Computed values

According to DFT-HSE06, a (110)-oriented La₃GaO surface (space group C2/m) (12.4 Å thick film) has a density of electronic states g(E) within roughly 0.2 eV on either side of the Fermi level of 0.609 states/eV per atom.
According to DFT-r2SCAN, a thin (110)-oriented layer of La₂Sc (~10 Å thick) has a density of electronic states g(E) within roughly 0.2 eV on either side of the Fermi level of 1.683 states/eV per atom.
According to GAM, MgTiAuAg (space group F4̄3m) has a density of electronic states g(E) within roughly 0.2 eV on either side of the Fermi level of 0.582 states/eV per atom and a Fermi-surface average of vF of 3.325 10⁵ m/s.
According to r2SCAN+rVV10+SOC, a (110)-oriented NbPt₂ surface (space group I4/mmm) (4.8 Å thick film) has a density of electronic states g(E) within roughly 0.2 eV on either side of the Fermi level of 0.714 states/eV per atom.
According to DFT-PBEsol, NdCoSb2 (space group P4/nmm) has a density of electronic states g(E) within roughly 0.2 eV on either side of the Fermi level of 1.724 states/eV per atom and a maximum local spin moment of 3.038 Bohr magnetons.
According to DFT-r2SCAN, a thin (101̄0)-oriented layer of BaGa₅ (thickness of about 8 Å, with substitution of the outermost Ga by Pt) (remark: doubtful) has a density of electronic states g(E) within roughly 0.2 eV on either side of the Fermi level of 0.429 states/eV per atom.
At the DFT-r2SCAN level, a (110)-oriented Cu₂HgGeSe₂Te₂ surface (space group Fmm2) (14.9 Å thick film) shows a density of electronic states g(E) within roughly 0.2 eV on either side of the Fermi level of 0.236 states/eV per atom.
According to HISS, a (101)-oriented ZrNb₂N surface (space group P4/nmm) (9.4 Å thick film) has a density of electronic states g(E) within roughly 0.2 eV on either side of the Fermi level of 0.565 states/eV per atom.
According to DFT (LDA), a (101̄1)-oriented NiCu surface (space group R3̄m) (8.5 Å thick film) has a density of electronic states g(E) within roughly 0.2 eV on either side of the Fermi level of 1.205 states/eV per atom, a spin polarization around the Fermi energy of -64.08 % and a maximum local spin moment of 0.488 Bohr magnetons.
At the HISS+SOC level, a thin (100)-oriented layer of BaNi₂Si (thickness of about 10 Å, with substitution of the outermost Ba by Sr) shows a density of electronic states g(E) within roughly 0.2 eV on either side of the Fermi level of 0.309 states/eV per atom.
At the DFT (LDA) level, a (010)-oriented TiAl₂ surface (space group Pmmn) (5.6 Å thick film) shows a density of electronic states g(E) within roughly 0.2 eV on either side of the Fermi level of 0.974 states/eV per atom.
At the SCAN+rVV10 level, Mg₃Y₃PtSi₂ (space group P6̄2m) shows a density of electronic states g(E) within roughly 0.2 eV on either side of the Fermi level of 0.364 states/eV per atom.
According to DFT-PBEsol, SmCu₂Sn₂ (space group P4/nmm) has a density of electronic states g(E) within roughly 0.2 eV on either side of the Fermi level of 2.474 states/eV per atom, a spin polarization around the Fermi energy of 81.02 % and a maximum local spin moment of 5.642 Bohr magnetons.
At the DFT-r2SCAN level, the (10-11) surface of Co4Cu (space group R-3m) (8.5 Å film) shows a density of electronic states g(E) within roughly 0.2 eV on either side of the Fermi level of 0.692 states/eV per atom, a spin polarization around the Fermi energy of -59.22 % and a maximum local spin moment of 2.072 Bohr magnetons.
At the HISS level, a (110)-oriented YB₆ surface (space group Pm3̄m) (14.4 Å thick film) shows a density of electronic states g(E) within roughly 0.2 eV on either side of the Fermi level of 0.133 states/eV per atom.
At the DFT-PBEsol level, CrN (space group I4/m) shows a density of electronic states g(E) within roughly 0.2 eV on either side of the Fermi level of 0.827 states/eV per atom.
At the DFT-r2SCAN level, HoMn₂Si₂ (space group I4/mmm) shows a density of electronic states g(E) within roughly 0.2 eV on either side of the Fermi level of 0.633 states/eV per atom, a spin polarization around the Fermi energy of -37.90 % and a maximum local spin moment of 3.804 Bohr magnetons.
According to v2-sregTM, Zr₅Ag (space group P4/mmm) has a density of electronic states g(E) within roughly 0.2 eV on either side of the Fermi level of 1.112 states/eV per atom.
According to DFT (LDA), La₃Si₂C₂ (space group I4/mmm) has a density of electronic states g(E) within roughly 0.2 eV on either side of the Fermi level of 0.673 states/eV per atom.
According to DFT-PBEsol, the (100) surface of ErPdAsP (space group P4/nmm) (3.9 Å film) (remark: doubtful) has a density of electronic states g(E) within roughly 0.2 eV on either side of the Fermi level of 1.950 states/eV per atom.
According to HSE12s, a (001) film of Ta2W3 (about 8 Å thick ({100} on the underlying cubic axes)) has a density of electronic states g(E) within roughly 0.2 eV on either side of the Fermi level of 1.348 states/eV per atom.
At the HISS level, a (101̄1)-oriented Ti₂Au₂C surface (space group R3̄m) (5.2 Å thick film) shows a density of electronic states g(E) within roughly 0.2 eV on either side of the Fermi level of 0.307 states/eV per atom.
At the HISS level, a (101̄0)-oriented Ba₂Pd₆CuP surface (space group R3̄m) (7.8 Å thick film) shows a density of electronic states g(E) within roughly 0.2 eV on either side of the Fermi level of 0.307 states/eV per atom.
According to DFT-PBEsol, C40 TaGe₂ has a density of electronic states g(E) within roughly 0.2 eV on either side of the Fermi level of 0.368 states/eV per atom.
At the DFT-r2SCAN level, a thin (0001)-oriented layer of TiGe₂ (~11 Å thick) shows a density of electronic states g(E) within roughly 0.2 eV on either side of the Fermi level of 0.537 states/eV per atom.
According to DFT-r2SCAN, a (112̄0)-oriented Ru₃Ir surface (space group P6̄m2) (6.7 Å thick film) has a density of electronic states g(E) within roughly 0.2 eV on either side of the Fermi level of 1.224 states/eV per atom.
At the DFT-HSE06 level, Sc₃CAs (space group Cmcm) shows a density of electronic states g(E) within roughly 0.2 eV on either side of the Fermi level of 0.476 states/eV per atom.
According to rev-vdW-DF2, a (010)-oriented Ir₂Ni surface (space group Immm) (12.9 Å thick film) has a density of electronic states g(E) within roughly 0.2 eV on either side of the Fermi level of 1.303 states/eV per atom.
At the DFT (LDA) level, a (112̄0)-oriented CuZnOS surface (space group P3m1) (10.0 Å thick film) shows a density of electronic states g(E) within roughly 0.2 eV on either side of the Fermi level of 0.477 states/eV per atom.
At the SCAN+rVV10 level, a (101̄1)-oriented AlB₂ surface (space group P6/mmm) (18.3 Å thick film) shows a density of electronic states g(E) within roughly 0.2 eV on either side of the Fermi level of 0.097 states/eV per atom.
According to HISS, a (112̄0)-oriented Sc₃C surface (space group R3̄m) (6.5 Å thick film) has a density of electronic states g(E) within roughly 0.2 eV on either side of the Fermi level of 0.445 states/eV per atom.
According to DFT-PBEsol, a (101)-oriented Ru₂Ir₃Zn surface (space group P4/mmm) (13.1 Å thick film) has a density of electronic states g(E) within roughly 0.2 eV on either side of the Fermi level of 0.927 states/eV per atom.